First-principles data

HSE06 (partly with r²SCAN force constants) + T-matrix and Boltzmann transport predicts that a lead dopant on a silicon site (Pb$_{\mathrm{Si}}$) in 4H-SiC (polytype 4H, site Si_h, defect charge q = 0, defect conc. 1E20/cm3, directional avg.) (remark: the same calculation in r2SCAN missed its lab check; from a small supercell, whose images affect the defect strongly) has a lattice thermal conductivity κ$_{L}$ at 300 K for a boundary mean free path of 20 nm of 26.8 W/mK, a lattice thermal conductivity κ$_{L}$ at 300 K for a boundary mean free path of 100 nm of 58.3 W/mK and a lattice thermal conductivity κ$_{L}$ at 300 K for a boundary mean free path of 1000 nm of 89.8 W/mK.